crystal	space group	system	theory	remark	result
cubic Ca₆Si₂O	No. 225	-	DFT-PBEsol	doubtful: the gap is so narrow that the bands may be crossed or inverted	computed Eg (direct) 0.204 eV
tetragonal BaAgO₂	No. 123	-	BEEF-vdW	-	ΔEf -1.53 eV per atom
tetragonal Cu₂Bi₂O₂SSe	No. 99	-	AFQMC	-	cohesive energy 3.658 eV per atom
NiAs-type ScTe	-	uniaxially strained by -1% along [1-100]	DFT-HSE06	without LO-TO splitting	highest-frequency Γ mode without LO–TO splitting 219 cm^-1
rhombohedral Ca₄N₂HCl	No. 166	-	PBE0	without LO-TO splitting	highest-frequency Γ mode without LO–TO splitting 830 cm^-1
trigonal NaCu₃S₂	No. 164	-	DFT-PBEsol	-	ΔEf -0.39 eV per atom
Rb3AuBr2	I4/mmm	-	DFT-r2SCAN	-	CBM effective mass 0.53 m_0
Ti2NbAu	Fm-3m	-	SevenNet-0 (machine-learned potential)	-	bulk modulus B0 152 GPa
trigonal CsAgSnCl₆	No. 149	-	DSH	-	computed Eg (direct) 6.041 eV
orthorhombic VTi₃C₂Si₂	No. 25	-	SevenNet-l3i5 (machine-learned potential)	-	volume per atom 12.9 Å^3/atom
monoclinic SrCa₅S₂Se₄	No. 12	-	DFT-r2SCAN	-	ΔEf -2.37 eV per atom
monoclinic Sn₃Ge₂Si₃	No. 8	-	SG4	-	Ge₅Si₃–Sn₅Si₃ mixing energy (Cm endmembers as reference) 26.93 meV/atom